Formula  Space group  Functional  Resistivity times mean free path along worst axis [×10⁻¹⁶ Ω m²]
NiCoTa$_{4}$  P4/mcc  r²SCAN  13.9